* wurtzite AlN carrying Zn on the cation sublattice at 4.17% site occupancy and O on the anion sublattice at 4.17% site occupancy, 0 GPa, one Al46Zn2N46O2 quasirandom supercell, lowest of the unconstrained ferroelectric switching paths found, 48 formula units: DFT-r2SCAN (remark: not checked against measurements) energy barrier to polarisation reversal, ΔE_b 86.5 meV per formula unit
* cation-deficient wurtzite ZnO with 2.08% of cation sites vacant to compensate Hf on 2.08% of cation sites, zero stress, single Zn46HfO48 SQS, homogeneous polarization switching via the nonpolar h-BN-like phase: DFT (LDA) (remark: not checked against measurements) energy barrier to polarisation reversal, ΔE_b 91.0 meV per formula unit, relative energy of the reversed state (initial state = 0, dopants not redistributed) 0.1 meV per formula unit, P_s = ΔP/2 along the c axis 83.3 μC cm⁻²
* wurtzite AlN with Y on 33.3% of the cation sites, (0001) film at +3% biaxial strain, one quasi-random Al32Y16N48 cell, lowest unconstrained path found for polarization reversal in 48 formula units: DFT (LDA) (remark: not checked against measurements) energy barrier to polarisation reversal, ΔE_b 30.9 meV per formula unit
* w-AlN:Y with Y at 16.7% of cation sites, located in every other (0001) cation plane, Al40Y8N48 cell relaxed to zero stress, spatially uniform P reversal passing through the layered hexagonal configuration: DFT (LDA) (remark: not checked against measurements) energy barrier to polarisation reversal, ΔE_b 216.8 meV per formula unit, relative energy of the reversed state (initial state = 0, dopants not redistributed) -0.1 meV per formula unit
* Si,Ti-codoped polar orthorhombic ZrO2 (Pca2₁) with 3.12% Si and 3.12% Ti on the cation sites, fully relaxed, one Zr30SiTiO64 SQS, uniform switching through the tetragonal P4_2/nmc structure: DFT (LDA) (remark: not checked against measurements; the polar phase is strongly distorted) energy barrier to polarisation reversal, ΔE_b 19.6 meV per formula unit, relative energy of the reversed state (initial state = 0, dopants not redistributed) 1.9 meV per formula unit, P_s = ΔP/2 along the c axis 44.9 μC cm⁻²
* polar orthorhombic (Pca21) Hf0.5Zr0.5O2 with Ba on 3.12% of the cation sites and compensating vacancies on 1.56% of the O sites, (111) film at +1% biaxial strain, one quasi-random Zr16Hf15BaO63 cell, uniform polarization reversal with oxygen crossing the cation planes, through Pbcm: r²SCAN+rVV10 (remark: not checked against measurements) energy barrier to polarisation reversal, ΔE_b 149.0 meV per formula unit, relative energy of the reversed state (initial state = 0, dopants not redistributed) 2.4 meV per formula unit, P_s = ΔP/2 along the c axis 65.6 μC cm⁻², out-of-plane spontaneous polarization 37.8 μC cm⁻²
* wurtzite Al0.67Sc0.33N with C on 4.17% of the anion sites and O on 4.17% of the anion sites, stress-free, one quasi-random Al32Sc16C2N44O2 cell, lowest unconstrained path found for polarization reversal in 48 formula units: HSE06 on r²SCAN+rVV10 geometries (remark: not checked against measurements) energy barrier to polarisation reversal, ΔE_b 64.3 meV per formula unit
* HfO2:Ti (Pca2₁, Ti on 12.5% of cation sites), (001)-oriented film at 0% epitaxial strain, biaxial, one Hf28Ti4O64 special quasirandom structure, uniform switching through the Pbcm phase, oxygen ions passing through the cation planes: DFT-r2SCAN (remark: not checked against measurements) energy barrier to polarisation reversal, ΔE_b 152.8 meV per formula unit, relative energy of the reversed state (initial state = 0, dopants not redistributed) 0.1 meV per formula unit, P_s = ΔP/2 along the c axis 72.8 μC cm⁻²
* polar orthorhombic (Pca21) Hf0.5Zr0.5O2 with La on 6.25% of the cation sites and Ta on 6.25% of the cation sites, (001) film at -2% biaxial strain, one quasi-random Hf14Zr14La2Ta2O64 cell, lowest unconstrained path found for polarization reversal in 32 formula units: DFT-r2SCAN (remark: not checked against measurements) energy barrier to polarisation reversal, ΔE_b 31.1 meV per formula unit
* polar orthorhombic (Pca21) ZrO2, (011) film at 0% biaxial strain, uniform polarization reversal through the tetragonal structure: DFT-r2SCAN (remark: not checked against measurements) energy barrier to polarisation reversal, ΔE_b 41.7 meV per formula unit, P_s = ΔP/2 along the c axis 51.7 μC cm⁻²
* polar orthorhombic (Pca21) Hf0.25Zr0.75O2 with Y on 12.5% of the cation sites and compensating vacancies on 3.12% of the O sites, stress-free, one quasi-random Zr21Hf7Y4O62 cell, lowest unconstrained path found for polarization reversal in 32 formula units: DFT (LDA) (remark: not checked against measurements; a more distorted form of the stress-free polar phase is lower) energy barrier to polarisation reversal, ΔE_b 4.1 meV per formula unit
* O-deficient orthorhombic Pca2_1 Hf0.5Zr0.5O2 with uncompensated vacancies on 3.12% of the O sites, (001) film, in-plane biaxial strain -2%, a single quasi-random Hf16Zr16O62 configuration, best (lowest) unconstrained path found for reversing P in 32 f.u.: HSE06 on r²SCAN+rVV10 geometries (remark: not checked against measurements; a path that begins at a vacancy wasn't tried) energy barrier to polarisation reversal, ΔE_b 36.0 meV per formula unit